Crystal, Symmetry, Functional, B_0 [GPa]
Lu₄NO₃, Pm3̄m, DFT (PBEsol), 171
Ta2W2Ir, I4/mmm, DFT (PBEsol), 286